Simulation summary

r²SCAN run on scandium arsenide on zinc oxide (10-10) finished: interface energy = -1.08 J/m²
r²SCAN with HSE06 band edges run on Zr2Ga on GaN(000-1) (remark: this method failed its lab check) finished: n-type Schottky barrier = 0.67 eV, p-type Schottky barrier = 2.48 eV